Q: What does PBE+D3(BJ) give for HfPtSe4 (P2/m)?
A: The volume is 22.4 Å³ per atom.